Formula; System; Functional; Remark; Areal density of contacts between zirconium in the film and vanadium in the electrode [per nm²]; Length of the shortest contact between zirconium in the film and vanadium in the electrode [angstrom]; Interatomic distance averaged over Zr(film)···V(electrode) contacts [angstrom]; Areal density of contacts between zirconium in the film and strontium in the electrode [per nm²]; Length of the shortest contact between zirconium in the film and strontium in the electrode [angstrom]; avg. contact length, film Zr to electrode Sr [angstrom]
shorted MFM capacitor with a Pca21 ZrO₂(001) ferroelectric layer and SrVO₃(001) electrodes (VO₂ termination); 8 cation planes thick, cubic perovskite SrVO3 strained to fit the film, abrupt single-domain model, polarization counted from cubic fluorite, at the interface that the polarization points toward; r2SCAN+rVV10; "not checked against measurements; the electrode is strained by up to 6.3%; an electrode reconstructed"; 30.0; 2.99; 3.29; 7.5; 4.13; 4.13